Calculations on tetragonal Th$_{13}$O$_{14}$Te$_{12}$ [I4/mmm, no. 139] (face: (1 1 14)) with r2SCAN+rVV10 yield a share of the equilibrium shape on {1 1 14} of 24 %.